Simulation summary

Mo6W (C2/m)
functional: PET-MAD-S 1.6 (machine-learned potential)
bulk modulus: 182 GPa

BiSr6Na2SbO12 (R-3)
functional: SevenNet-0+D3(BJ) (machine-learned potential)
bulk modulus: 90 GPa

cubic TiSrO3 (Pm-3m)
functional: LDA
bulk modulus: 203 GPa
experimental value: bulk modulus 179 GPa

Ge3Si5 (Amm2)
functional: PET-OMat-S (machine-learned potential)
bulk modulus: 74 GPa

ordered In0.5Ga0.5S (P6_3mc)
functional: PET-MAD-S 1.6+D3(BJ) (machine-learned potential)
bulk modulus: 35 GPa

Ta2HfC3 (I4/mmm)
functional: PBEsol
bulk modulus: 315 GPa

ordered Cd0.5Zn0.5O (Pmc2_1)
functional: SevenNet-l3i5 (machine-learned potential)
bulk modulus: 112 GPa

TiCrN2 (P4/mmm)
functional: PET-OMat-S (machine-learned potential)
bulk modulus: 214 GPa

ordered Zr0.75Ti0.25Li (I4mm)
functional: PET-OMat-S (machine-learned potential)
bulk modulus: 28 GPa

InAlS3 (R3c)
functional: PBEsol
bulk modulus: 89 GPa

SnGeSiN4 (Pm)
functional: PBEsol
bulk modulus: 134 GPa

SeS2 (C2)
functional: r2SCAN+rVV10
bulk modulus: 18 GPa

ordered Ba0.5Sr0.5ZrO3 (I-42m)
functional: rigid-ion Morse (force field)
bulk modulus: 158 GPa

Zn4CdMgO6 (Cm)
functional: SevenNet-0 (machine-learned potential)
bulk modulus: 122 GPa

γ′-Co3Al
functional: EAM (force field)
bulk modulus: 133 GPa

CdHg5S6 (P31m)
functional: PET-OMat-S+D3(BJ) (machine-learned potential)
bulk modulus: 56 GPa

MoHfN2 (P-6m2)
functional: PBEsol
bulk modulus: 316 GPa

PbSn3Se4 (Pm-3m)
functional: r2SCAN
bulk modulus: 54 GPa

WTiGe2Si2 (F222)
functional: SevenNet-0 (machine-learned potential)
bulk modulus: 168 GPa

Mg2SiO4 (Fd-3m)
functional: PBEsol
bulk modulus: 185 GPa
experimental value: bulk modulus 184 GPa (spinel, 300 K)

Ca6As3Br2Cl (P31m)
functional: PET-OMat-S (machine-learned potential)
bulk modulus: 32 GPa

L12 PtPd3 (Pm-3m)
functional: PBE
bulk modulus: 189 GPa

zinc-blende AlN
functional: PBEsol
bulk modulus: 200 GPa
experimental value: AlN (P63mc): bulk modulus 205 GPa

AlB2N2P (Imm2)
functional: MACE-MPA-0 (machine-learned potential)
bulk modulus: 160 GPa

WMoS2Se2 (Pm)
functional: PET-OMAD-S+D3(BJ) (machine-learned potential)
bulk modulus: 76 GPa

CdHg2Zn2Te5 (Cm)
functional: PET-OMat-S (machine-learned potential)
bulk modulus: 36 GPa

SnGa2MgN4 (Pm)
functional: MACE-MPA-0 (machine-learned potential)
bulk modulus: 127 GPa

perovskite SnBaO3
functional: PBEsol
bulk modulus: 150 GPa
experimental value: bulk modulus 146 GPa (cubic, ceramic)

Zn5HgSe6 (Pm)
functional: PET-OMat-S (machine-learned potential)
bulk modulus: 53 GPa

CuAu-ordered GaAlAs2 (P-4m2)
functional: PBE
bulk modulus: 64 GPa

Al2NP (R-3m)
functional: PET-OMat-S (machine-learned potential)
bulk modulus: 147 GPa

zinc-blende GaP
functional: PET-MAD-S 1.6+D3(BJ) (machine-learned potential)
bulk modulus: 81 GPa
experimental value: bulk modulus 89 GPa (cubic)